Computed values

We ran OFR2 on a neutral Sb-on-Ir antisite defect (next to 6 La and 3 Sb) in trigonal lanthanum iridium antimonide LaIrSb (space group P31m) (27-atom supercell) and found that its DOS near E<sub>F</sub> (about ±0.4 eV) is 0.476 states/eV per atom.
We ran HSE06 on the (100) face of tetragonal strontium tin antimonide Sr<sub>2</sub>SnSb<sub>2</sub> (space group P4/mbm) (4.1 Å thick film) and found that its work function φ is 3.86 eV.
When the (11-20) face of trigonal zirconium palladium oxide ZrPd<sub>2</sub>O<sub>6</sub> (space group P-31m) (10.2 Å thick film) is calculated with AM05, the electron affinity (EA) is 6.13 eV.
We ran optB88-vdW on trigonal Pt-Hf-In compound Pt<sub>12</sub>HfIn<sub>7</sub> (space group P3m1) (middle pair) and found that its DOS near E<sub>F</sub> (about ±0.4 eV) is 0.252 states/eV per atom.